Simulation summary

When a single Ru adatom on two layers of pseudomorphic Co on Cu(111) is calculated with transition-state theory on PBEsol (remark: not checked against measurements; the added element's arrangement is assumed), the rate per path of hopping in the easiest direction (25 °C) is 2.2e+10 s⁻¹ and the rate per path of hopping in the easiest direction (100 °C) is 5.6e+10 s⁻¹.